Computed values

* Al3As2Sb (No. 6), neutral vacant As site (site 4 of 4), vs. pure elements, 48 atoms/cell: r2SCAN E_form 4.43 eV
* Y8Si3Te3Se (R-3m), neutral Se interstitial, 30-atom cell, from the pure elements: PBEsol E_form -4.67 eV
* InGa6As6Sb (No. 8), neutral antisite As on the Ga sublattice (site 6 of 6), vs. pure elements, 42 atoms/cell: r2SCAN+rVV10 (remark: doubtful: it includes the strain energy of another functional's geometry) E_form 2.07 eV
* LaHf2Pd9 (P4/mmm), neutral Pd vacancy (site 3 of 4), 24-atom cell, from the pure elements: r2SCAN E_form 2.37 eV
* LaY2Fe9 (No. 166), neutral antisite Fe on the Y sublattice, vs. pure elements, 36 atoms/cell: SCAN+rVV10 (remark: doubtful: it includes the strain energy of another functional's geometry) E_form 0.24 eV
* CaPt2O4 (No. 131), neutral antisite Pt on the Ca sublattice, vs. pure elements, 28 atoms/cell: PBEsol E_form 7.47 eV
* CuMnSeTe (No. 8), neutral antisite Mn on the Cu sublattice, vs. pure elements, 32 atoms/cell: r2SCAN E_form -1.00 eV
* SrCaRu2Ge2 (No. 99), neutral native Ru interstitial, vs. pure elements, 24 atoms/cell: optB88-vdW (remark: doubtful: it includes the strain energy of another functional's geometry) E_form 2.51 eV